Computed values

- TiSiC2 (P3m1), (11-20) surface, 6.4 Å film: PET-OMat-S (machine-learned potential) surface energy 1.87 J/m2
- monoclinic Ga5AlN4P2 (Cm, no. 8): PET-MAD-S 1.6+D3(BJ) (machine-learned potential) Voigt–Reuss–Hill shear modulus 78.68 GPa, E_Hill 199.5 GPa, polycrystalline Poisson's ratio ν (Hill average) 0.268, Vickers hardness (empirical model) 11.88 GPa